Calculated properties

PET-OMAD-S (machine-learned potential) run on ordered NbW0.5Mo4.5 (#71) finished: ΔH_f = -0.05 eV per atom
TM run on Y2Pt3RhAl2 (#156) (remark: doubtful: it includes the strain energy of another functional's geometry) finished: ΔH_f = -1.00 eV per atom
HSE06 run on ordered Ba0.5Sr0.5MnSnSb (#38) finished: ΔH_f = -0.51 eV per atom
r2SCAN run on Rb2CaF4 (I4/mmm) finished: ΔH_f = -3.47 eV per atom
PBEsol run on LaBi2 (#62) finished: ΔH_f = -0.76 eV per atom
mBEEF run on AcCuTeO6 (#149) (remark: doubtful: it includes the strain energy of another functional's geometry) finished: ΔH_f = -1.92 eV per atom
r2SCAN-L run on MgPd2Sn (Fm-3m) finished: ΔH_f = -0.61 eV per atom
AM05 run on LaAg2SnGe (#107) finished: ΔH_f = -0.48 eV per atom
vdW-DF3-opt1 run on Zr5MoSi4 (#83) finished: ΔH_f = -0.85 eV per atom
HSE06 run on ordered Ga1.5Al0.5NSb (#156) finished: ΔH_f = -0.29 eV per atom
PET-OMat-S (machine-learned potential) run on Na2AsPS4 (#1) finished: ΔH_f = -0.62 eV per atom
LDA run on CuGe2P3 (Imm2) (remark: doubtful: it includes the strain energy of another functional's geometry) finished: ΔH_f = -0.11 eV per atom